DFT results

Calculations on an In atom (bonded to 5 O; 2.80 Å from the defect) at an O vacancy (charge 0; the missing O was bonded to 4 In; nearest metals In at 1.8 Å, In at 2.0 Å, In at 2.8 Å, In at 2.8 Å and In at 3.7 Å) in amorphous In-Zn oxide (In:Zn = 5:1) with LAK on r2SCAN geometries (remark: such values missed their lab check, which had only other elements; a learned potential made the glass; the structure isn't a minimum in HSE06; it may ionize in a larger cell; includes a lasting rearrangement of the glass) yield a ¹¹⁵In quadrupolar coupling constant C_Q of -158 MHz.

With r2SCAN+rVV10//rev-vdW-DF2, we obtain for H(ads) on Ru(0001) precovered with acac (C5H7O2) at 2.5 ligands/nm² (1.59 nm² cell, acac: acetylacetonate) (remark: the same calculation in rev-vdW-DF2 missed its lab check on clean surfaces) a formation energy referenced to gas-phase H2 of -0.65 eV.

Calculations on the reaction Ru(chd)(CO)2* + H2 → Ru(chd)(CO)(H2)* + CO (with the co-reactant's H-H bond parted) on amorphous SiO2 with 4.1 OH per nm², carrying the product of Ru(chd)(CO)3 → Ru(chd)(CO)2* + CO (1.45 nm² cell) with r2SCAN+rVV10 (remark: not checked against measurements; one patch of a glass that a learned potential made; the precursor's own reaction is doubtful; the slab has a lower form) yield an E(adsorbed products) − E(separated reactants) of 1.15 eV, a reaction energy between isolated reactants and isolated products of 1.28 eV and a desorption energy of the gaseous by-product of 0.13 eV.

With DFT-r2SCAN, we obtain for a Ga atom (bonded to 4 O; 3.56 Å from the defect) at interstitial H (charge -1; as a hydroxyl; nearest metals In at 2.7 Å, In at 2.7 Å, Ga at 2.9 Å, In at 3.0 Å and In at 3.0 Å) in a-InGaO (In:Ga = 1:1) (remark: such values missed their lab check; a learned potential made the glass; metals trap two of the electrons, and in HSE06 such forms are almost never as stable as charge +1) a ⁷¹Ga C_Q of -15.4 MHz and an asymmetry parameter η of the electric field gradient tensor of 0.39.